DFT results

| Crystal | System | Functional | Remark | Result |
|---|---|---|---|---|
| CH3C(C)CHC(CH2)CH3* → CH3C(C)CHC(CH)CH3* + H* on Ru(0001) | - | RPBE//rev-vdW-DF2 | - | activation energy from the adsorbed reactant 0.34 eV |
| COOH* → COH* + O* on Mo(110) | - | RPBE//rev-vdW-DF2 | - | activation energy from the adsorbed reactant 0.34 eV |
| dissociation of adsorbed CH3C(CH2)NH2 into CH2C(CH2)NH2* and H* on Si-terminated NiSi2(111) | - | rev-vdW-DF2 | this method missed its lab check | activation energy from the adsorbed reactant 0.60 eV; transition-state level on the energy profile, with the gas-phase reactant as zero -0.54 eV |
| reaction Ir(acac)(CO)2* → Ir(acac)(CO)* + CO* on Ir(211) | acac: acetylacetonate | r2SCAN+rVV10//rev-vdW-DF2 | the same calculation in rev-vdW-DF2 missed its lab check | activation energy from the adsorbed reactant 0.00 eV; transition-state level on the energy profile, with the gas-phase reactant as zero -5.09 eV |
| CH3C* → CH2C* + H* on Rh(111) | - | rev-vdW-DF2 | this method missed its lab check | activation energy from the adsorbed reactant 0.87 eV |